Calculated properties

* Pnma NiSi(011) on Fm-3m DyH2(111): r2SCAN+rVV10 interface separation energy 2.29 J/m2, minimum interfacial distance 1.78 angstrom, work function difference (NiSi minus DyH₂) 1.95 eV
* bilayer TaSe₂: r2SCAN+rVV10 (remark: this method failed a lab check: work of separation) separation work 0.358 J/m2
* monoclinic La₂SiO₅(010)/tetragonal CuBS₂(110) junction: r2SCAN+rVV10 interface separation energy 0.71 J/m2, minimum interfacial distance 1.42 angstrom, interface dipole (ID) -0.84 eV
* cubic ZnSe(110)/tetragonal ZnGeP₂(101) junction: r2SCAN+rVV10 interface separation energy 0.70 J/m2, minimum interfacial distance 2.28 angstrom, interface dipole (ID) 0.24 eV